LaMn₄Al₈ (C2/m, monoclinic), Ge atom occupying an Al lattice site (Ge_Al) (10-fold site), 1-in-16 replacement by HSE12s (remark: not the ground state) → density of states within about 0.4 eV of the Fermi level 0.338 states/eV per atom, spin polarisation near the Fermi level -25.02 %, net spin moment of the cell 30.56 μB, largest spin moment on one atom 4.245 μB